Calculated properties

rev-vdW-DF2 predicts that the band of the antisymmetric deformation of CH3 bonded to N (8 modes per cell) at the reacting site after the step O-SiMe3* + SiH(NMe2)3 → O-SiH(NMe2)2* + SiMe3(NMe2) (earlier: SiMe3(NMe2) binds at O-H and loses NMe2 as HNMe2) on hydroxylated α-cristobalite SiO2(101) (single silanols, 4.9 OH/nm²) (1.6 nm² surface cell) (remark: such values missed their lab check in r2SCAN+rVV10; the product may have lower forms) has an intensity-weighted average harmonic wavenumber of 1450 1/cm.